DFT results

A Ca atom occupying a Mg lattice site (Ca$_{Mg}$) in MgLa$_2$MnO$_6$ (space group R$\bar{3}$, no. 148) (1 in 4) was studied in SOGGA (remark: doubtful: it includes the strain energy of another functional's geometry), where its ΔE$_{sub}$ equals 0.62 eV.